Calculated properties

Task: estimate the r2SCAN with HSE06 band edges result for the point defect S_{O} in low-temperature monoclinic BiPO4 (4e site (0.18, 0.51, 0.24)) (remark: further charges may be stable).
Answer: zero phonon line (electron capture at charge +2) 3.62 eV, relaxation energy (electron capture at charge +2) 2.94 eV, mean phonon energy (electron capture at charge +2) 50 meV, lower bound on the Huang Rhys factor (electron capture at charge +2) 58.9 and classical barrier to nonradiative capture (electron capture at charge +2) 0.04 eV